With r²SCAN, we obtain for S substituting for Se in RbCo2Se2 (space group I4/mmm) (1 in 10) (remark: doubtful: it relaxed to a cell whose proportions differ from the given one's by over 8%) a ΔE_sub of -0.4 eV.
With PBEsol+DMFT, we obtain for tetragonal Rb2CrCl4 (space group I4/mmm, no. 139) a largest long-lived d-shell local moment in the paramagnetic state of 3.924 μ_B and a largest instantaneous d-electron local moment of 3.978 μ_B.
Calculations on the (11-20) surface of hexagonal SrAuP (space group P-6m2, no. 187) (8.5 Å film) with r²SCAN yield an ionization potential of 3.4 eV.
Calculations on the (010) surface of monoclinic La3Pt2Ge4 (space group C2/m, no. 12) (4.3 Å film) with r²SCAN yield a workfunction of 3.9 eV.
Calculations on monoclinic Sr3Hg2SnGe (space group C2/c, no. 15) with PET-MAD-S 1.6 (machine-learned potential) yield a polycrystalline transverse sound velocity of 1.808 km s⁻¹ and a ΘD (elastic) of 189.9 K.
With HSE12s, we obtain for orthorhombic NiCuAl (space group Cmcm, no. 63) a DOS within ~0.2 eV of EF of 0.208 states/eV per atom.
With r²SCAN, we obtain for tetragonal ordered Cd0.5Zn0.5O (space group I-42d, no. 122) a cell length a of 4.870 Å and a unit cell dimension c of 9.326 Å.
Calculations on β-MoGe2 (space group I4/mmm) with SevenNet-l3i5 (machine-learned potential) yield an enthalpy of formation of -0.2 eV/atom.